r2SCAN meta-GGA gives YPtCu [Cmcm] a states at the Fermi level of 0.45 per eV per atom. r2SCAN meta-GGA predicts that La₃Au₂Zn₂Ge₄ [Immm] has a colour CIELAB (L*) of 77, a colour CIELAB (a*) of -1, a colour CIELAB (b*) of 0.00 and a colour CIELAB (C*) of 1.